{"formula": "MgB2C2", "sg": "I4/mcm, No. 140", "xc": "PBEsol", "directionally averaged hole effective mass (harmonic mean) [m_e]": 0.367}
{"formula": "ScAlNAs", "sg": "R3m, No. 160", "case": "keeping the GaAlNAs lattice", "xc": "PBEsol", "remark": "without LO-TO splitting", "top zone-centre optical mode [cm⁻¹]": 722}
{"formula": "Li2YBiTe4", "sg": "P2/m, No. 10", "xc": "rev-vdW-DF2", "remark": "doubtful", "electron effective mass [m_e]": 0.24}
{"formula": "ordered MgSe0.2Te0.8", "sg": "I-4m2, No. 119", "xc": "r2SCAN", "calculated minimum direct band gap [eV]": 2.853}